{"formula": "calcium bismuth oxide Ca3Bi2O6", "sg": "P2_1/c", "xc": "DFT-r2SCAN", "calculated electronic band gap [eV]": 3.54}